DFT results

[r2SCAN molecular dynamics] AlSb (aluminum antimonide) in F-43m, #216, struck Al lattice atom, PKA bonded to 4 Sb, 144-atom supercell, T = 0 K, recoil about 3° off [111] and 3° from the direction to a bonded neighbor, impact parameter 0.1 Å with the Sb atom 2.7 Å ahead (remark: not checked against measurements; from the kinematics of one head-on collision with a free atom): minimum H ion energy to give the threshold recoil (for any lasting damage) = 90.0 eV, minimum He ion energy to give the threshold recoil (for any lasting damage) = 27.8 eV, minimum B ion energy to give the threshold recoil (for any lasting damage) = 15.3 eV, minimum F ion energy to give the threshold recoil (for any lasting damage) = 12.9 eV, minimum Ar ion energy to give the threshold recoil (for any lasting damage) = 13.0 eV, minimum As ion energy to give the threshold recoil (for any lasting damage) = 16.1 eV
[r2SCAN molecular dynamics] GaInAs2, struck In lattice atom, ZB with CuAu ordering, 4 As nearest neighbours, 144-atom cell, 0 K, PKA direction ~3° off [111], 2° off the nearest-neighbour bond, straight-line miss distance 0.1 Å at the As atom 2.6 Å ahead (remark: not checked against measurements; from the kinematics of one head-on collision with a free atom): minimum H ion energy to give the threshold recoil (for any lasting damage) = 301 eV, minimum He ion energy to give the threshold recoil (for any lasting damage) = 79.9 eV, minimum B ion energy to give the threshold recoil (for any lasting damage) = 33.1 eV, minimum F ion energy to give the threshold recoil (for any lasting damage) = 21.3 eV, minimum Ar ion energy to give the threshold recoil (for any lasting damage) = 13.6 eV, minimum As ion energy to give the threshold recoil (for any lasting damage) = 10.9 eV
[r2SCAN molecular dynamics] Sb2Te3 (antimony telluride), struck Te lattice atom, tetradymite, 3 Sb neighbours, 140 atoms, 0 K, r2SCAN+rVV10 lattice, kick direction [0.93 -1 0.07 -0.01], 36° off the nearest bond, impact parameter 1.8 Å at the Sb atom 2.4 Å downstream (remark: not checked against measurements; from the kinematics of one head-on collision with a free atom): minimum H ion energy to give the threshold recoil (for any lasting damage) = 255 eV, minimum He ion energy to give the threshold recoil (for any lasting damage) = 67.2 eV, minimum B ion energy to give the threshold recoil (for any lasting damage) = 27.5 eV, minimum F ion energy to give the threshold recoil (for any lasting damage) = 17.6 eV, minimum Ar ion energy to give the threshold recoil (for any lasting damage) = 10.9 eV, minimum As ion energy to give the threshold recoil (for any lasting damage) = 8.51 eV